DFT results

AlN, H interstitial defect (H_i), net magnetization 0 μB (q = +1), 1 μB (q = 0), metastable geometry for q = +1 / DFT-r2SCAN (remark: one charge is never the lowest (negative U); the carrier changes its orbital on the way; one vibration describes it poorly; from an extrapolated curve; such barriers missed their lab check, and real ones can be far lower) / ΔEb for electron capture, q = +1 (classical, from potential energy curves along the configuration coordinate): 0.22 eV / Marcus-theory energy barrier to electron capture, initial charge +1: 0.14 eV / Marcus barrier for hole capture in charge state 0: 0.01 eV
alpha-quartz SiO2, Se on the O site (Se_O), net magnetization 1 μB (q = -1), 0 μB (q = -2), metastable geometry for q = -1 / DFT-HSE06 (remark: one charge is never the lowest (negative U); such barriers missed their lab check, and real ones can be far lower) / ΔEb for electron capture, q = -1 (classical, from potential energy curves along the configuration coordinate): 0.45 eV / Marcus-theory energy barrier to electron capture, initial charge -1: 0.48 eV
wurtzite GaN (P63mc), Sn on Ga's site next to a vacancy of Ga, net spin 1 μB at charge -1 and 0 μB at charge -2 / DD-r²SCAN (remark: such barriers missed their lab check, and real ones can be far lower) / ΔEb for electron capture, q = -1 (classical, from potential energy curves along the configuration coordinate): 0.22 eV / Marcus-theory energy barrier to electron capture, initial charge -1: 0.27 eV / Marcus barrier for hole capture in charge state -2: 0.95 eV
InP, vacancy on the In sublattice (V_In), total magnetization (μB): 1 for q = -2, 0 for q = -3 / HISS (remark: such barriers missed their lab check, and real ones can be far lower) / ΔEb for electron capture, q = -2 (classical, from potential energy curves along the configuration coordinate): 0.00 eV / Marcus-theory energy barrier to electron capture, initial charge -2: 0.00 eV / Marcus barrier for hole capture in charge state -3: 0.36 eV
monoclinic HfO2 (P2_1/c), La on the Hf site (La_Hf), total magnetization (μB): 1 for q = 0, 0 for q = -1 / DFT-r2SCAN (remark: the host also self-traps holes; from an extrapolated curve; such barriers missed their lab check, and real ones can be far lower) / hole capture barrier Eb (classical, CCD, initial charge state q = -1): 0.12 eV / Marcus barrier for hole capture in charge state -1: 0.16 eV
4H-SiC (P63mc), Pd on Si's site, on the hexagonal site of Si, net spin 1 μB at charge +1 and 2 μB at charge 0 / DFT-HSE06 (remark: from an extrapolated curve; such barriers missed their lab check, and real ones can be far lower) / hole capture barrier Eb (classical, CCD, initial charge state q = 0): 0.45 eV
m-ZrO2, Ru on the Zr site (Ru_Zr), total magnetization (μB): 0 for q = -2, 1 for q = -3 / HISS (remark: a lower electronic state was found; one charge is never the lowest (negative U); one vibration describes it poorly; such barriers missed their lab check, and real ones can be far lower) / ΔEb for electron capture, q = -2 (classical, from potential energy curves along the configuration coordinate): 1.05 eV
HfSiO4 (I41/amd), P on Si's site, net spin 0 μB at charge -1 and 1 μB at charge -2 / DFT-HSE06 (remark: it has rearranged away from the named sites; one charge is never the lowest (negative U); the carrier changes its orbital on the way; from an extrapolated curve; such barriers missed their lab check, and real ones can be far lower) / ΔEb for electron capture, q = -1 (classical, from potential energy curves along the configuration coordinate): 0.64 eV / Marcus-theory energy barrier to electron capture, initial charge -1: 0.58 eV / Marcus barrier for hole capture in charge state -2: 2.32 eV
beta-Si3N4, B–H complex (B_Si–H_i), net magnetization 1 μB (q = -1), 0 μB (q = -2), metastable geometry for q = -2 / HISS (remark: one charge is never the lowest (negative U); it has rearranged away from the named sites; the pair isn't bound at some charges; one vibration describes it poorly; from an extrapolated curve; such barriers missed their lab check, and real ones can be far lower) / hole capture barrier Eb (classical, CCD, initial charge state q = -2): 0.98 eV
zincblende SiGe, Pd on the Si site (Pd_Si), ordered alloy, total magnetic moment 1 μB for q = -1 and 0 μB for q = -2 / HISS (remark: the spin is unsure; from an extrapolated curve; such barriers missed their lab check, and real ones can be far lower) / hole capture barrier Eb (classical, CCD, initial charge state q = -2): 1.64 eV
InGaZnO4 (P2/m), vacancy–vacancy complex (V_O–V_Zn), cation-ordered structure, O site coordinated by 2 Ga + 2 Zn, average distance 1.99 Å, total magnetic moment 0 μB for q = +2 and 1 μB for q = +1, metastable configuration for q = +1 / DFT-r2SCAN (remark: one charge is never the lowest (negative U); one charge would lose its carrier to a band; from an extrapolated curve; such barriers missed their lab check, and real ones can be far lower) / ΔEb for electron capture, q = +2 (classical, from potential energy curves along the configuration coordinate): 0.30 eV / Marcus-theory energy barrier to electron capture, initial charge +2: 0.32 eV / hole capture barrier Eb (classical, CCD, initial charge state q = +1): 0.09 eV / Marcus barrier for hole capture in charge state +1: 0.15 eV
Si, vacancy–Li complex (V_Si–Li_i), total magnetization (μB): 2 for q = -1, 1 for q = -2 / HISS (remark: the spin is unsure; such barriers missed their lab check, and real ones can be far lower) / ΔEb for electron capture, q = -1 (classical, from potential energy curves along the configuration coordinate): 0.00 eV / Marcus-theory energy barrier to electron capture, initial charge -1: 0.00 eV / Marcus barrier for hole capture in charge state -2: 1.34 eV
beta-Ga2O3 (C2/m), C on the O site (C_O), at the O site with 3 Ga neighbors (average distance 1.91 Å), spin moment 0 μB in the +2 charge state and 1 μB in the +1 charge state, with the +1 charge state in a metastable structure / DD-r²SCAN (remark: one charge is never the lowest (negative U); such barriers missed their lab check, and real ones can be far lower) / ΔEb for electron capture, q = +2 (classical, from potential energy curves along the configuration coordinate): 0.12 eV / Marcus-theory energy barrier to electron capture, initial charge +2: 0.08 eV